Simulation summary

Calculations on ZrSn<sub>2</sub>F<sub>8</sub> in C2/m with r2SCAN+rVV10 shifted to the HSE06 gap yield a lowest photon energy with direct absorption coefficient α<sub>dir</sub> ≥ 1 μm⁻¹ of 5.11 eV, a computed excess of the optical onset over the energy gap of 0.06 eV, a lowest photon energy with direct absorption coefficient α<sub>dir</sub> ≥ 10 μm⁻¹ of 5.22 eV, a linear absorption coefficient (direct transitions, 589 nm) of 0.00 per μm and a η<sub>max</sub> of an ideal 0.5 μm thick solar cell (direct transitions only) of 0.0 %. With r²SCAN, we obtain for BaAuGa in P2<sub>1</sub>3 a principal component of the electric field gradient at the barium site of -2.74 ×10²¹ V/m², a Ba quadrupolar asymmetry parameter η<sub>Q</sub> of 0.00, a modulus of the barium nuclear quadrupole coupling e²Qq/h of 15.6 MHz, a highest-frequency Ba NQR line of 7.82 MHz, a principal component of the electric field gradient at the gallium site of 8.71 ×10²¹ V/m² and a Ga quadrupolar asymmetry parameter η<sub>Q</sub> of 0.00.